DFT results

Crystal; Space group; Case; Theory; Result
CdHg3Br8; R-3m; -; r2SCAN+rVV10; volume 29.3 Å³ per atom
Fe3S(100) slab; I-4; Fe-terminated, with S and Fe beneath; r²SCAN; vertical relaxation of surface iron (negative towards the centre of the slab) -0.47 Å
BaTi2F10; C2/c; Ga on Ti's site; r2SCAN with HSE06 band edges; "number of unpaired electrons in the +1 charge state 0.00; number of unpaired electrons in the 0 charge state 1; number of unpaired electrons in the -1 charge state 0.00"
Li6NaRbSi2O8(001) slab; C2/m; Rb-terminated, with 2 O beneath; r²SCAN; mean tensile surface stress (τ11 + τ22)/2 0.2 N/m